product complex (PC) of the gas-phase protolysis reaction PtF6 + CH3C(O)OH → Pt(CH3C(O)O)F5 + HF, triplet / PBE0-D3(BJ)//ωB97X-D3(BJ) (remark: not checked against measurements; strong spin-orbit coupling is left out) / H_rel (298 K, separated reactants as zero) -132.6 kJ mol⁻¹
the product complex of the gas-phase protolysis Rh(CH2CHCH2)(CO)2 + CH3CH2OH → Rh(CH3CH2O)(CO)2 + CH3CHCH2, singlet / ωB97M-V//ωB97X-D3(BJ) (remark: not checked against measurements) / H_rel (298 K, separated reactants as zero) 4.4 kJ mol⁻¹
RhF6·(CH3)3CNH2 adduct preceding gas-phase protolysis to Rh((CH3)3CNH)F5 and HF, quartet / ωB97M-V//ωB97X-D3(BJ) (remark: not checked against measurements) / H_rel (298 K, separated reactants as zero) -243.6 kJ mol⁻¹
the product complex of the gas-phase abstraction Co(acac)2 + O → Co(CH3C(O)CHC(CH2)O)(acac) + OH, sextet; acac: acetylacetonate / PBE0-D3(BJ)//ωB97X-D3(BJ) (remark: not checked against measurements) / H_rel (298 K, separated reactants as zero) -173.5 kJ mol⁻¹
the reactant complex of the gas-phase ligand exchange SiH2F2 + AlH3 → SiH3F + AlH2F, singlet / r²SCAN-D4//ωB97X-D3(BJ) (remark: not checked against measurements) / H_rel (298 K, separated reactants as zero) -42.0 kJ mol⁻¹
In(CH3)3···Br pre-reaction complex for gas-phase abstraction leading to In(CH2)(CH3)2 + HBr, doublet / PBE0-D3(BJ)//ωB97X-D3(BJ) (remark: not checked against measurements) / H_rel (298 K, separated reactants as zero) -138.0 kJ mol⁻¹
reactant complex of the gas-phase abstraction Cu(P(CH3)3)Cp + OH → Cu(P(CH2)(CH3)2)Cp + H2O, doublet / PBE0-D3(BJ)//ωB97X-D3(BJ) (remark: not checked against measurements) / H_rel (298 K, separated reactants as zero) -168.7 kJ mol⁻¹
intermediate of the gas-phase ligand exchange Ta((CH3)3CN)(N(CH3)2)3 + SiH2Cl2 → Ta((CH3)3CN)(N(CH3)2)2Cl + SiH2ClN(CH3)2, singlet, with both the old and the new bonds / PBE0-D3(BJ)//ωB97X-D3(BJ) (remark: not checked against measurements) / H_rel (298 K, separated reactants as zero) -42.1 kJ mol⁻¹
product complex (PC) for the ligand exchange AlH2F(g) + SiH4(g) → AlH3(g) + SiH3F(g), singlet / ωB97M-V//ωB97X-D3(BJ) (remark: not checked against measurements) / H_rel (298 K, separated reactants as zero) 22.7 kJ mol⁻¹
product complex of the gas-phase silylation Pt(acac)2 + SiHCl3 → Pt(SiCl3)(acac) + Hacac, singlet; Hacac: acetylacetone (enol), acac: acetylacetonate / ωB97M-V//ωB97X-D3(BJ) (remark: not checked against measurements) / H_rel (298 K, separated reactants as zero) -85.0 kJ mol⁻¹
the reactant complex of the gas-phase insertion TaCl5 + SiHCl → Ta(SiHCl2)Cl4, singlet / r²SCAN-D4//ωB97X-D3(BJ) (remark: not checked against measurements) / H_rel (298 K, separated reactants as zero) -103.7 kJ mol⁻¹
an intermediate of the gas-phase reaction MoO2Br2 + Si(OH)3(Si(OH)3) → MoO2(Si(OH)3)Br + SiBr(OH)3, singlet, whose only reacting bonds are the old Si-Si and the new Si-Br, off the path; second reactant: a molecular model of an oxygen vacancy, which is an Si-Si bond; surface modeled: silica / ωB97M-V//ωB97X-D3(BJ) (remark: not checked against measurements) / H_rel (298 K, separated reactants as zero) -35.6 kJ mol⁻¹
the product complex of the gas-phase protolysis Ru(Me-amd)2(CO)2 + CH3OH → Ru(Me-amd)(CH3O)(CO)2 + HMe-amd, singlet; HMe-amd: N,N'-dimethylacetamidine, Me-amd: N,N'-dimethylacetamidinate / PW6B95-D3(BJ)//ωB97X-D3(BJ) (remark: not checked against measurements) / H_rel (298 K, separated reactants as zero) -42.8 kJ mol⁻¹
AlH(CH3)2···F pre-reaction complex for gas-phase abstraction leading to Al(CH3)2 + HF, doublet / PBE0-D3(BJ)//ωB97X-D3(BJ) (remark: not checked against measurements) / H_rel (298 K, separated reactants as zero) -343.2 kJ mol⁻¹
the reactant complex of the gas-phase protolysis Al(CH3)2Cl + CH3CH(CH3)OH → Al(CH3CH(CH3)O)(CH3)Cl + CH4, singlet / r²SCAN-D4//ωB97X-D3(BJ) (remark: not checked against measurements) / H_rel (298 K, separated reactants as zero) -104.5 kJ mol⁻¹
intermediate of the gas-phase ligand exchange Mo((CH3)3CN)2(N(CH3)2)2 + AlH(CH3)2 → MoH((CH3)3CN)2(N(CH3)2) + Al(N(CH3)2)(CH3)2, singlet, with both the old and the new bonds / r²SCAN-D4//ωB97X-D3(BJ) (remark: not checked against measurements) / H_rel (298 K, separated reactants as zero) -142.6 kJ mol⁻¹
reactant complex for gas-phase abstraction from InF3 by GeH3 to give InF2 and GeH3F, doublet / PW6B95-D3(BJ)//ωB97X-D3(BJ) (remark: not checked against measurements) / H_rel (298 K, separated reactants as zero) -52.6 kJ mol⁻¹
reactant complex of the gas-phase protolysis SiH(N(CH3)2)3 + HCOOH → SiH(N(CH3)2)2(OCHO) + HN(CH3)2, singlet / ωB97M-V//ωB97X-D3(BJ) (remark: not checked against measurements) / H_rel (298 K, separated reactants as zero) -41.0 kJ mol⁻¹
reactant complex of the gas-phase protolysis Si(CH3)2(N(CH3)2)(OCH3) + CH3OH → Si(CH3)(N(CH3)2)(OCH3)2 + CH4, singlet / r²SCAN-D4//ωB97X-D3(BJ) (remark: not checked against measurements) / H_rel (298 K, separated reactants as zero) -25.6 kJ mol⁻¹
initial complex formed between SiH2I2 and HN(CH3)2 in the gas phase before protolytic cleavage to SiH2IN(CH3)2 and HI, singlet / ωB97M-V//ωB97X-D3(BJ) (remark: not checked against measurements) / H_rel (298 K, separated reactants as zero) -35.7 kJ mol⁻¹
reactant complex of the gas-phase abstraction Ru(dmbd)(CO)3 + F → Ru(CH3C(CH2)C(CH2)CH2)(CO)3 + HF, doublet; dmbd: 2,3-dimethylbutadiene / PW6B95-D3(BJ)//ωB97X-D3(BJ) (remark: not checked against measurements) / H_rel (298 K, separated reactants as zero) -192.6 kJ mol⁻¹
the product complex of the gas-phase protolysis Al(CH3)2Cl + HBr → Al(CH3)2Br + HCl, singlet / ωB97M-V//ωB97X-D3(BJ) (remark: not checked against measurements) / H_rel (298 K, separated reactants as zero) -27.2 kJ mol⁻¹
intermediate in the gas-phase ligand-exchange reaction Ir(CH3)F5 + Al(CH3)3 → Ir(CH3)2F4 + Al(CH3)2F, quartet, whose only reacting bonds are the old Ir-F and the new Al-F / PW6B95-D3(BJ)//ωB97X-D3(BJ) (remark: not checked against measurements; strong spin-orbit coupling is left out) / H_rel (298 K, separated reactants as zero) -298.0 kJ mol⁻¹
reactant complex of the gas-phase protolysis SiF(CH3)2(N(CH3)2) + HF → SiF2(CH3)(N(CH3)2) + CH4, singlet / PBE0-D3(BJ)//ωB97X-D3(BJ) (remark: not checked against measurements) / H_rel (298 K, separated reactants as zero) -46.0 kJ mol⁻¹